crystal  functional  remark  result
the reaction Mo(CH2CHCH2)Cp(CO)2* + O* → MoCp(CO)2* + CH2CH(CH2)O* on Mo(110)  harmonic transition-state theory on r2SCAN+rVV10//rev-vdW-DF2  the same calculation in rev-vdW-DF2 missed its lab check on barriers; only an estimate, as no saddle converged  log10 of the forward rate constant in s⁻¹ (200 °C, per site at unit coverages) -1.4; log10 of the forward rate constant in s⁻¹ (300 °C, per site at unit coverages) 1.3; log10 of the forward rate constant in s⁻¹ (400 °C, per site at unit coverages) 3.2; log10 of the backward rate constant in s⁻¹ (300 °C, per site at unit coverages) 5.9
the reaction Ru(PF3)4* → Ru(PF3)3* + PF3* on Ru(0001)  harmonic transition-state theory on rev-vdW-DF2  this method missed its lab check on barriers; the saddle has no imaginary mode on a rigid slab  log10 of the forward rate constant in s⁻¹ (200 °C) 11.9; log10 of the forward rate constant in s⁻¹ (300 °C) 11.9; log10 of the forward rate constant in s⁻¹ (400 °C) 12.0; log10 of the backward rate constant in s⁻¹ (300 °C, per site at unit coverages) -0.6